With r²SCAN+rVV10, we obtain for AgIn15Se16S8 in #1 a magnetic moment per atom of 0.00 μ_B/atom. With r²SCAN+rVV10, we obtain for Hf4ZnGa10Al in #99 a magnetic moment per atom of 0.00 μ_B/atom. Calculations on ZrAu4 in #87 with DFT-r2SCAN yield a magnetic moment per atom of 0.00 μ_B/atom. Calculations on Ca2MgAsN in #11 with DFT-r2SCAN yield a magnetic moment per atom of 0.00 μ_B/atom. With r²SCAN+rVV10, we obtain for HfNiAl in P-62m a magnetic moment per atom of 0.00 μ_B/atom. With r²SCAN+rVV10, we obtain for MnNi4 in Cmmm a magnetic moment per atom of 1.25 μ_B/atom. In experiments on Ni0.8Mn0.2 (alloy), the saturation moment per atom is 0.43 μB (96 K, at elevated temperature, not extrapolated to 0 K, magnetization). With DFT-r2SCAN, we obtain for Ti3SnO7 in P21 a magnetic moment per atom of 0.00 μ_B/atom. With r²SCAN+D4, we obtain for Bi4GeSe7 in #164 a magnetic moment per atom of 0.00 μ_B/atom. Calculations on ordered Mn5Sn1.5Si1.5 in #189 with DFT-r2SCAN yield a magnetic moment per atom of 1.95 μ_B/atom. Calculations on calcite-type gallium borate with r²SCAN+rVV10 yield a magnetic moment per atom of 0.00 μ_B/atom. With r²SCAN+rVV10, we obtain for Mg2HgCdSe4 in #82 a magnetic moment per atom of 0.00 μ_B/atom. With DFT-r2SCAN, we obtain for MnNi3Ge2 in P63/mmc a magnetic moment per atom of 0.00 μ_B/atom. Calculations on In4Sb2S9 in #11 with r²SCAN+rVV10 yield a magnetic moment per atom of 0.00 μ_B/atom. Calculations on B19 WIr with DFT-r2SCAN yield a magnetic moment per atom of 0.00 μ_B/atom. Calculations on Ba3Fe3Ge2NbO14 in #150 with DFT-HSE06 (remark: the magnetic order is undecided) yield a magnetic moment per atom of 0.22 μ_B/atom. With DFT-PBEsol, we obtain for La3Al2Sn2 in #71 (remark: the magnetic order is undecided) a magnetic moment per atom of 0.12 μ_B/atom.